Computed values

TaTcIrGa (#131) by PET-OMAD-S (machine-learned potential) => lowest optical phonon at the zone centre (negative if imaginary) 86.74 cm⁻¹
NaBaVF₆ (#149) by DFT (PBEsol) => lowest optical phonon at the zone centre (negative if imaginary) 39.34 cm⁻¹
C₃H₅AuClN (#11) by rVV10 => lowest optical phonon at the zone centre (negative if imaginary) 32.04 cm⁻¹
FePt₂Ni (#139) by PET-OMat-S (machine-learned potential) => lowest optical phonon at the zone centre (negative if imaginary) 111.7 cm⁻¹